Computed values

Crystal & Case & Method & Remark & Result \\
\hline
reaction GeH(OH)$_{2}$(g) + e⁻ → GeH(OH)⁺(g) + OH(g) + 2e⁻ & - & B2GP-PLYP-D3(BJ)//ωB97X-D3(BJ) & not checked against measurements & thermochemical threshold energy at 0 K 11.73 eV \\
perovskite-phase CaTiO$_{3}$ with Nb occupying 1 of the Ti sites and N occupying 1 of the O sites in 8 formula units & stress-free P1 cell, most stable ordering found, pseudocubic frame with a ≤ b ≤ c, single-domain state at 0 K, strain held fixed & r2SCAN+rVV10 with PBEsol's Born charges and ε∞ & this method missed its lab check; functionals disagree on how polar it is; the cell is polar, so this may be a frozen ferroelectric's response; r2SCAN+rVV10 overestimates undoped CaTiO3's permittivity & lowest principal static permittivity 106; middle principal static permittivity 150; highest principal static permittivity 200 \\